First-principles data

Ru (space group P63/mmc), open step along [1-100] on the (0001) surface, unreconstructed, one layer high, from the vicinal (11-28) surface with terraces 5.4 Å wide, mean of two alternating steps by r²SCAN+rVV10 on rescaled PBEsol geometries (remark: this method missed its lab check; run without spin, though a magnetic state lies lower) → step formation energy per period 1240 meV, step formation energy per length 265.1 meV/Å
WSi2 (tungsten disilicide), [1-11]-oriented step edge on the (110) face, C11b structure, unreconstructed, one layer high, from the vicinal (2 1 -1) surface with terraces 5.9 Å wide, second lowest-energy edge termination in PBEsol at midway chemical potentials, whose least coordinated atom is Si with 5 neighbours, with 1 more Si atom per period than the crystal and its terraces would have by RPBE on rescaled PBEsol geometries (remark: the same calculation in r2SCAN+rVV10 missed its lab check) → step formation energy per period (chemical potentials midway between the pure elements' limits) 444 meV, step formation energy per length (chemical potentials midway between the pure elements' limits) 97.4 meV/Å, step formation energy per period (W-rich, at pure W's chemical potential) 676 meV, step formation energy per period (Si-rich, at pure Si's chemical potential) 213 meV
RuAl (ruthenium aluminide) (space group Pm-3m, no. 221), [001]-oriented step edge on the (110) face, single-height unreconstructed steps separated by 6.3 Å terraces on (210), edge termination ranked second in stability by PBEsol at the centre of the chemical potential window, lowest coordination number 8 on Ru, 0.5 Al atoms missing per period with respect to bulk and terraces by LDA on rescaled PBEsol geometries (remark: the same calculation in r2SCAN+rVV10 missed its lab check; the unreconstructed terrace may be unstable against steps) → step formation energy per period (chemical potentials midway between the pure elements' limits) 1388 meV, step formation energy per length (chemical potentials midway between the pure elements' limits) 468.8 meV/Å, step formation energy per period (Ru-rich, at pure Ru's chemical potential) 1074 meV, step formation energy per period (Al-rich, at pure Al's chemical potential) 1702 meV
NiSi2 (nickel disilicide), close-packed A-step edge (square microfacet) on the (111) face, fluorite phase, monolayer step from vicinal (112), unreconstructed 8.8 Å terraces topped by an intact Si-Ni-Si triple layer, edge termination ranked second in stability by PBEsol at the middle of the chemical potential range, its most undercoordinated atom Si with 5 neighbors, 1 extra Si per repeat unit beyond bulk and terraces by RPBE on rescaled PBEsol geometries (remark: the same calculation in r2SCAN+rVV10 missed its lab check) → step formation energy per period (chemical potentials midway between the pure elements' limits) 893 meV, step formation energy per length (chemical potentials midway between the pure elements' limits) 230.8 meV/Å, step formation energy per period (Ni-rich, at pure Ni's chemical potential) 1128 meV, step formation energy per period (Si-rich, at pure Si's chemical potential) 659 meV
NiAl (nickel monoaluminide) (space group Pm-3m, no. 221), step along [010] on the Al-terminated (100) surface, stepped (201) surface, 5.7 Å terraces separated by unreconstructed monolayer-high steps, edge termination favored by PBEsol at the middle of the chemical potential range, least coordinated site Al with 8 neighbors, 0.5 Al atoms per period short of the bulk-plus-terrace count by DFT-PBEsol (remark: the same calculation in r2SCAN+rVV10 missed its lab check; not converged with the slab's thickness or the k-mesh) → step formation energy per period (chemical potentials midway between the pure elements' limits) 75 meV, step formation energy per length (chemical potentials midway between the pure elements' limits) 26.2 meV/Å, step formation energy per period (Ni-rich, at pure Ni's chemical potential) -265 meV, step formation energy per period (Al-rich, at pure Al's chemical potential) 415 meV
Al (space group Fm-3m), A step (close-packed, with a square microfacet) on the (111) surface, unreconstructed, one layer high, from the vicinal (335) surface with terraces 9.0 Å wide by RPBE on rescaled PBEsol geometries (remark: the same calculation in r2SCAN+rVV10 missed its lab check; not converged with the slab's thickness or the k-mesh) → step formation energy per period 224 meV, step formation energy per length 78.1 meV/Å
Cu (copper) (space group Fm-3m, no. 225), [001]-oriented step edge on the (110) face, no reconstruction, monolayer-high, from the (430) vicinal surface with 8.8 Å wide terraces by r²SCAN+rVV10 on rescaled PBEsol geometries (remark: this method missed its lab check) → step formation energy per period 169 meV, step formation energy per length 47.4 meV/Å
CoSi2 (cobalt disilicide), B step edge (close-packed, triangular microfacet) on the (111) face, fluorite structure, unreconstructed, full Si-Co-Si trilayer termination, stoichiometric single-layer step on vicinal (331), terrace width 7.6 Å, most stable edge in PBEsol at midpoint chemical potentials, lowest-coordinated edge atom 6-fold Co by LDA on rescaled PBEsol geometries (remark: the same calculation in r2SCAN+rVV10 missed its lab check) → step formation energy per period 675 meV, step formation energy per length 180.6 meV/Å
TiN (titanium nitride) (space group Fm-3m, no. 225), type A step edge (close-packed, square-microfaceted) on the nitrogen-terminated (111) face, single-height unreconstructed steps separated by 6.9 Å terraces on (112), edge termination ranked second in stability by PBEsol at the centre of the chemical potential window, lowest coordination number 3 on Ti, 1.3 N atoms missing per period with respect to bulk and terraces by RPBE on rescaled PBEsol geometries (remark: the same calculation in r2SCAN+rVV10 missed its lab check; a single point with large forces left, so relaxing it would change the energy; the unreconstructed terrace may be unstable against steps) → step formation energy per period (chemical potentials midway between the pure elements' limits) -474 meV, step formation energy per length (chemical potentials midway between the pure elements' limits) -156.5 meV/Å, step formation energy per period (Ti-rich, at pure Ti's chemical potential) -2520 meV, step formation energy per period (N-rich, at pure N's chemical potential) 1572 meV